Computed values

Cs1 O12 P4 Sm1 (#14); r2SCAN shifted to the HSE06 gap (remark: 4f levels left out); onset of direct absorption at 1 per μm: 8.00 eV; calculated onset above band gap: 0.41 eV; onset of direct absorption at 10 per μm: 8.33 eV; direct absorption at 589 nm: 0.00 per μm; efficiency of an ideal solar cell 0.5 μm thick by direct absorption: 0.0 %
Ga1 Mn1 Rh1 Ta1 (#216); r²SCAN; bulk over shear modulus: 1.96; longitudinal sound speed: 5.72 km/s; transverse sound speed: 3.15 km/s; mean sound speed: 3.51 km/s; Debye temperature: 435 K; minimum lattice thermal conductivity: 1.2 W/(m K)
Bi1 Cs1 I6 Tl2 (#146); r2SCAN+rVV10; mean Bader charge (Cs): 0.84 e; mean Bader charge (Tl): 0.59 e; mean Bader charge (Bi): 1.22 e; mean Bader charge (I): -0.54 e
Ag2IrO5 (C2/c); r²SCAN; absorption of a small sphere in water (400 to 700 nm): 43 μm²/μm³; absorption of a small sphere in water (700 to 1350 nm): 6.4 μm²/μm³
Hf2 In2 Rh3 (#166); r²SCAN; permittivity at 633 nm (ε1): 9.5; permittivity at 633 nm (ε2): 18
Sc1 Se6 Y3 (#148); r2SCAN+rVV10 shifted to the HSE06 gap; refractive index at long wavelengths: 2.52; electronic permittivity: 6.37; refractive index at 589 nm: 2.72; birefringence at long wavelengths: 0.044; birefringence at 589 nm: 0.048; Abbe number: 9.1
La3N2Cl (P63/mmc); r²SCAN; volume: 21 Å³ per atom
Hf1 Nb15 (#221); r²SCAN; calculated band gap with spin-orbit coupling: 0.00 eV
K4 N8 Np1 Pa3 (#166); r²SCAN; site moments (Np): 1.95 μB
PdTe2 (Pnma); r2SCAN+rVV10; field gradient Vzz (Pd): 1.04 ×10²¹ V/m²; field gradient's asymmetry (Pd): 0.81; quadrupole coupling size (Pd): 16.6 MHz; highest NQR line (Pd): 4.53 MHz
FrGeH3 (Pmn21); r2SCAN+rVV10 shifted to the HSE06 gap; refractive index at 589 nm (along a): 2.15; refractive index at 589 nm (along b): 2.14; refractive index at 589 nm (along c): 2.16
Ge1 Pt1 Y2 (#11); r²SCAN; calculated band gap: 0.0 eV